Computed values

crystal  symmetry  case  method  result
hexagonal Sc₄C₂SbTe  No. 187  -  vdW-DF2  density of states N(E) averaged over approximately EF ± 0.2 eV 0.353 states/eV per atom
hexagonal Mo₂AlC  No. 194  on the lattice of Ta2AlC  r2SCAN meta-GGA  density of states N(E) averaged over approximately EF ± 0.2 eV 0.550 states/eV per atom
Pd2Cu2InSn  I4mm  +1.6% biaxial strain in the (110) plane, other dimensions held  vdW-DF3-opt2  density of states N(E) averaged over approximately EF ± 0.2 eV 0.404 states/eV per atom
hexagonal MnAu₅  No. 189  at 3 GPa  LDA (VWN)  density of states N(E) averaged over approximately EF ± 0.2 eV 0.452 states/eV per atom; spin polarisation of the electronic states near the Fermi level -31.88 %; maximum site-projected spin moment 3.993 μ_B
ZrTaSi  Imma  -  r²SCAN+SOC  density of states N(E) averaged over approximately EF ± 0.2 eV 0.658 states/eV per atom
rock-salt GaSb  -  -  DFT (PBEsol)  density of states N(E) averaged over approximately EF ± 0.2 eV 0.556 states/eV per atom; Fermi-surface average of vF 11.74 10⁵ m/s; ΔE relative to the ZB phase 151.4 meV per atom
Rh3PtGa2  P2/m  +1% biaxial strain in the (001) plane  r2SCAN meta-GGA  density of states N(E) averaged over approximately EF ± 0.2 eV 0.676 states/eV per atom; strain-induced change in total energy 3.133 meV per atom; average in-plane stress (σxx + σyy)/2 (tensile > 0) 3.457 GPa
MoMnFeAl  P4mm  +1.2% biaxial strain in the (100) plane  HSEsol  density of states N(E) averaged over approximately EF ± 0.2 eV 0.207 states/eV per atom; Fermi-surface average of vF 3.898 10⁵ m/s; strain-induced change in total energy 5.694 meV per atom; average in-plane stress (σxx + σyy)/2 (tensile > 0) 6.075 GPa